Computed values

DFT (r2SCAN) predicts that Re$_3$W$_4$CN$_2$ in P-6m2 has a rigidity modulus of 197 GPa and a Young's modulus of 507 GPa.
r²SCAN+U predicts that VCaP$_4$O$_{12}$ in C2/c has a rigidity modulus of 30 GPa and a Young's modulus of 76 GPa.